DFT results

wurtzite-derived Zn3WN4
functional: r2SCAN+U, scaled to measurement
r2SCAN+U-derived photon energy of Mn(II) emission: 2.18 eV

CaLa4Si3O13 (P63), neutral oxygen vacancy
functional: r2SCAN
change in total cell magnetization due to one vacancy: 0.00 μ_B